First-principles data

Within PBEsol, the band of the bend of OH bonded to Hf and Si (mixed with the Si-O stretch of OH bonded to Si; bend of OH bonded to Si; 2 modes per cell) at the reacting site before the step Hf-O-H* + Ti(OMe)4 → Hf-O-Ti(OMe)3* + MeOH (earlier: HfCl4 binds at O-H and loses Cl as HCl, then H2O replaces the grafted group's Cl with OH, releasing HCl (three times)) on (101)-oriented alpha-cristobalite SiO2 with 4.9 Q3 Si-OH surface sites per nm² (1.6 nm² per periodic cell) (remark: such values missed their lab check in r2SCAN+rVV10) is found to have an intensity-weighted harmonic frequency ΣI_iω_i/ΣI_i of 973 cm⁻¹.

Within PBEsol, the band of the antisymmetric C-H stretch of CH3 bonded to N (the lower in wavenumber of 2 such; 9 modes per cell) at the reacting site after the step O-H* + Hf(NMe2)4 → O-Hf(NMe2)3* + HNMe2 on β-Si3N4(0001) with 6.0 OH and 6.0 NH per nm² (1.5 nm² cell) (remark: such values missed their lab check in r2SCAN+rVV10; the product may have lower forms) is found to have an intensity-weighted harmonic frequency ΣI_iω_i/ΣI_i of 2936 cm⁻¹.

A loss peak (mostly the Si-H stretch of SiH bonded to two Si and Sn) in the infrared difference spectrum (after less before, reacting groups only, field normal to the surface, 20 cm-1 line width) of the step H* + H* → H2(g) (at the two atoms of one dimer (Si-H and Sn-H)) on otherwise clean Si(001)-2×1 (2.4 nm² cell) was studied in r²SCAN+rVV10 (remark: the product may have lower forms), where its vibrational frequency in the harmonic approximation equals 2166 cm⁻¹.

The band of the bend of OH bonded to Al and In (the lower in wavenumber of 2 such; one mode per cell) at the reacting site after the step O-AlCl2* + H2O → O-AlCl(OH)* + HCl (earlier: AlCl3 monomer binds at O-H and loses Cl as HCl) on amorphous InGaZnO4 with 6.9 OH per nm² (1.2 nm² cell) was studied in rev-vdW-DF2 (remark: such values missed their lab check in r2SCAN+rVV10; one small patch, and a learned potential made the glass; the product may have lower forms), where its vibrational frequency in the harmonic approximation equals 763 cm⁻¹.

The band of the antisymmetric deformation of CH3 bonded to Si (mixed with the antisymmetric deformation of CH3 bonded to N; umbrella of CH3 bonded to N; 7 modes per cell) at the reacting site after the step SiMe3(NMe2) → SiMe3* + NMe2* on Ru(0001) with a (2×2) O adlayer at quarter-monolayer coverage in hcp hollows (1.0 nm² per periodic cell) was studied in r²SCAN+rVV10 (remark: such values missed their lab check in r2SCAN+rVV10; the product may have lower forms), where its intensity-weighted harmonic frequency ΣI_iω_i/ΣI_i equals 1441 cm⁻¹ and its ν̃_harm with H replaced by ²H equals 1039 cm⁻¹.

Within rev-vdW-DF2, the band of the Mo-Cl stretch of Cl bonded to Cu and Mo (one mode per cell) at the reacting site after the step MoO2Cl2 → MoO2Cl* + Cl* on bare Cu(110) (1.1 nm² cell) (remark: such values missed their lab check in r2SCAN+rVV10; the product may have lower forms) is found to have a vibrational frequency in the harmonic approximation of 330 cm⁻¹.

The band of the C-H stretch of CH bonded to two C and Ru (4 modes per cell) at the reacting site after the step O-H* + Ru(EtCp)(dmpd) → O-Ru(EtCp)* + Hdmpd (dmpd = 2,4-dimethylpentadienyl) on hydroxylated m-HfO2(-111) (2.3 terminal OH and 2.3 μ-OH per nm²) (1.3 nm² per periodic cell) was studied in PBEsol (remark: such values missed their lab check in r2SCAN+rVV10; the product may have lower forms), where its intensity-weighted harmonic frequency ΣI_iω_i/ΣI_i equals 3128 cm⁻¹.